First-principles data

SOGGA gives a substitutional Ga impurity at the Ge site in spinel GeCu₂O₄ (1 in every 4 substituted) (remark: doubtful) a net spin moment of the cell of 0.002 μB and a largest spin moment on one atom of 0.464 μB. r2SCAN+rVV10 predicts that a neutral Na vacancy (site 3 of 4) in monoclinic InNa₅S₄ (P2₁/m, no. 11) (40-site supercell) (remark: doubtful: the moment doesn't fit the electron count, so bands are partly filled on this k-mesh) has a net spin moment of the cell of 0.746 μB and a largest spin moment on one atom of 0.066 μB. optB88-vdW predicts that a substitutional Ru impurity at the Ni site in O1-NiO₂ (P3̄m1, no. 164) (1 in every 9 substituted) has a net spin moment of the cell of 2 μB and a largest spin moment on one atom of 1.299 μB. GAM gives a substitutional Bi impurity at the Ca site in orthorhombic perovskite VCaO₃ (1 in every 8 substituted) (remark: doubtful: the cells may be in different spin or electronic states, so their differences needn't come from the stated change) a net spin moment of the cell of 8.999 μB. DFT (LDA) predicts that a substitutional P impurity at the S site (site 2 of 3) in hexagonal GaInS₃ (P6₁, no. 169) (1 in every 18 substituted) has a net spin moment of the cell of 1 μB and a largest spin moment on one atom of 0.577 μB. MS1 predicts that a substitutional Al impurity at the Sn site in rhombohedral Sn₂HgSr₄ (R3̄m, no. 166) (1 in every 8 substituted) (remark: doubtful) has a net spin moment of the cell of 1 μB and a largest spin moment on one atom of 0.065 μB. DFT (PBEsol) predicts that Ni substituting for Cu in Cu2CdSnSe3Te (Cm) (12.5% Ni) (remark: doubtful: the moment doesn't fit the electron count, so bands are partly filled on this k-mesh) has a net spin moment of the cell of 0.664 μB and a largest spin moment on one atom of 0.376 μB. DFT (PBEsol) gives a substitutional Ti impurity at the Nb site in rhombohedral NbSc₂LiO₆ (R3, no. 146) (1 in every 4 substituted) a net spin moment of the cell of 1 μB.